Relaxed structures from a DFT study of the etch step (*NH)2(*O)Si(OH) + H2O(g) + H2O(g) → (*NH)(*O)Si(OH)2 + *NH2 + H2O(g) (H2O breaking the Si-N back bond, with a second H2O as the proton's relay) on amorphous Si2N2O with 1.7 NH2, 3.4 OH and 3.4 NH per nm²

They can include metastable forms, forms that only their symmetry keeps from distorting, and reference structures, such as a clean host or a free molecule. Many lattices were held, and may come from another functional. Learned potentials proposed many of the starting structures, and made any amorphous part.

A slab (26 H, 38 N, 19 O and 35 Si atoms), relaxed in r2SCAN+rVV10 with the first 43 atoms held:
118
Lattice="10.922 0 0 0.0679 10.7905 0 0 0 27.5" pbc="T T F"
H 0.708 9.594 6
H 10.115 7.177 6.79
N 0.896 10.101 6.853
H 7.609 5.787 6.981
H 4.85 7.588 7.139
H 3.106 3.447 7.18
H 0.412 4.178 7.151
H 6.426 8.573 7.28
H 3.903 5.499 7.486
H 7.761 3.693 7.649
O 9.733 1.228 7.785
H 4.053 0.94 7.923
N 7.094 8.241 7.956
Si 10.594 10.637 7.956
N 2.712 3.195 8.079
Si 4.576 6.609 8.206
Si 7.427 6.565 8.23
Si 10.137 7.73 8.165
N 9.49 9.339 8.226
N 7.232 0.273 8.261
Si 1.631 9.395 8.302
H 3.095 9.39 8.338
N 7.762 3.069 8.437
Si 1.142 3.917 8.402
H 6.286 0.528 8.525
Si 8.35 1.501 8.583
N 0.922 7.84 8.628
Si 3.59 1.934 8.909
Si 7.85 9.495 8.861
N 6.018 6.035 9.082
N 8.939 6.819 9.06
N 0.775 10.541 9.269
N 3.588 7.161 9.469
O 0.424 2.97 9.571
N 1.164 5.246 9.554
Si 1.85 6.815 9.665
O 4.874 2.335 9.835
O 2.588 1.441 10.069
Si 8.107 3.356 10.133
N 8.503 1.684 10.305
N 9.365 4.446 10.44
Si 9.002 6.091 10.548
Si 0.161 4.258 10.594
Si 1.464 0.43 10.613
N 7.658 9.664 10.614
Si 6.154 5.46 10.715
N 6.689 3.83 10.952
Si 3.835 7.167 11.19
Si 7.776 0.541 11.261
Si 5.572 2.564 11.284
N 7.502 6.331 11.347
O 10.329 6.608 11.304
O 2.443 10.011 11.276
N 2.104 7.239 11.351
O 4.788 5.873 11.489
N 0.449 1.025 11.902
N 6.278 1.115 11.968
Si 1.802 8.755 12.08
N 0.134 9.083 12.11
O 4.411 8.35 12.156
O 4.581 3.355 12.269
N 0.394 4.011 12.34
Si 7.963 9.221 12.321
N 8.812 10.73 12.538
Si 10.406 7.618 12.587
Si 10.477 10.6 12.7
Si 0.829 2.416 12.875
Si 7.937 6.431 12.987
N 8.798 7.91 12.975
N 2.445 2.278 13.336
Si 5.916 0.196 13.449
N 6.637 9.354 13.418
Si 3.696 3.393 13.593
Si 10.664 5.047 13.717
N 8.91 5.165 13.655
N 0.339 6.699 13.733
N 2.332 8.619 13.725
Si 3.994 8.991 13.655
N 4.291 10.708 13.702
O 3.334 4.886 14.102
N 6.799 6.456 14.25
O 10.915 2.131 14.273
O 10.729 10.45 14.33
Si 3.25 1.152 14.395
O 6.594 1.006 14.707
Si 6.483 8.141 14.716
O 6.773 3.722 14.785
Si 1.409 7.588 14.776
N 4.378 2.431 14.859
Si 7.706 5.048 14.917
N 4.82 8.321 14.982
Si 0.349 0.861 15.24
N 0.14 4.559 15.295
Si 6.023 2.387 15.36
H 5.415 5.862 15.406
N 2.038 0.665 15.502
H 10.837 9.033 15.528
H 0.208 3.605 15.595
Si 3.347 5.262 15.705
H 4.303 7.774 15.657
H 0.768 5.154 15.814
N 2.361 6.639 15.846
O 0.563 8.421 15.906
O 7.419 8.449 16.013
H 2.313 10.691 16.139
O 4.894 5.515 16.156
H 7.864 7.661 16.366
H 9.303 5.232 16.534
N 8.293 5.359 16.483
H 3.161 3.27 16.631
H 9.59 0.847 16.696
O 10.546 0.952 16.682
O 2.739 4.136 16.711
H 2.171 6.925 16.802
N 6.317 2.303 17.034
H 7.845 4.887 17.257
H 6.239 1.407 17.494
H 5.96 3.04 17.626

A slab (24 H, 38 N, 18 O and 35 Si atoms), relaxed in r2SCAN+rVV10 with the first 43 atoms held:
115
Lattice="10.922 0 0 0.0679 10.7905 0 0 0 27.5" pbc="T T F"
H 0.708 9.594 6
H 10.115 7.177 6.79
N 0.896 10.101 6.853
H 7.609 5.787 6.981
H 4.85 7.588 7.139
H 3.106 3.447 7.18
H 0.412 4.178 7.151
H 6.426 8.573 7.28
H 3.903 5.499 7.486
H 7.761 3.693 7.649
O 9.733 1.228 7.785
H 4.053 0.94 7.923
N 7.094 8.241 7.956
Si 10.594 10.637 7.956
N 2.712 3.195 8.079
Si 4.576 6.609 8.206
Si 7.427 6.565 8.23
Si 10.137 7.73 8.165
N 9.49 9.339 8.226
N 7.232 0.273 8.261
Si 1.631 9.395 8.302
H 3.095 9.39 8.338
N 7.762 3.069 8.437
Si 1.142 3.917 8.402
H 6.286 0.528 8.525
Si 8.35 1.501 8.583
N 0.922 7.84 8.628
Si 3.59 1.934 8.909
Si 7.85 9.495 8.861
N 6.018 6.035 9.082
N 8.939 6.819 9.06
N 0.775 10.541 9.269
N 3.588 7.161 9.469
O 0.424 2.97 9.571
N 1.164 5.246 9.554
Si 1.85 6.815 9.665
O 4.874 2.335 9.835
O 2.588 1.441 10.069
Si 8.107 3.356 10.133
N 8.503 1.684 10.305
N 9.365 4.446 10.44
Si 9.002 6.091 10.548
Si 0.161 4.258 10.594
Si 1.458 0.439 10.609
N 7.651 9.66 10.608
Si 6.165 5.467 10.73
N 6.688 3.83 10.953
Si 3.833 7.17 11.187
Si 7.767 0.539 11.255
Si 5.569 2.57 11.286
O 10.337 6.607 11.292
N 2.102 7.252 11.348
O 2.451 10.032 11.27
N 7.523 6.311 11.392
O 4.795 5.884 11.497
N 0.431 1.037 11.891
N 6.269 1.116 11.969
O 4.393 8.365 12.138
Si 1.807 8.777 12.067
N 0.137 9.106 12.074
O 4.588 3.368 12.281
N 0.41 4.017 12.325
Si 7.959 9.209 12.312
N 8.797 10.727 12.532
Si 10.423 7.64 12.553
Si 10.463 10.609 12.681
Si 0.827 2.417 12.871
Si 8.003 6.418 13.038
N 8.825 7.919 12.969
N 2.448 2.234 13.319
Si 5.919 0.177 13.44
N 6.627 9.336 13.398
Si 3.679 3.375 13.588
Si 10.731 5.075 13.717
N 0.357 6.744 13.71
N 2.314 8.669 13.718
Si 3.989 8.97 13.654
N 4.307 10.679 13.727
N 8.973 5.158 13.763
O 3.184 4.821 14.099
O 10.913 2.133 14.277
N 6.87 6.467 14.298
O 10.703 10.455 14.315
Si 3.25 1.124 14.386
O 6.591 0.974 14.717
Si 6.453 8.113 14.699
O 6.764 3.704 14.772
Si 1.382 7.662 14.778
N 4.37 2.415 14.859
Si 7.67 5.047 14.979
N 4.781 8.222 14.956
N 0.609 4.562 15.144
Si 0.344 0.85 15.222
Si 6.024 2.37 15.352
H 4.26 7.465 15.398
N 2.035 0.63 15.487
H 0.319 3.679 15.535
Si 2.244 4.996 15.456
H 10.784 9.069 15.547
N 2.357 6.663 15.781
O 0.542 8.488 15.917
O 7.407 8.519 15.967
H 2.295 10.592 16.044
H 7.588 9.461 16.052
H 3.384 3.374 16.4
O 10.469 0.914 16.634
N 8.046 5.16 16.618
O 2.805 4.099 16.693
H 2.196 6.894 16.757
N 6.316 2.311 17.028
H 8.593 5.938 16.958
H 8.218 4.31 17.138
H 0.072 1.082 17.419
H 6.185 1.44 17.52
H 6.031 3.092 17.604
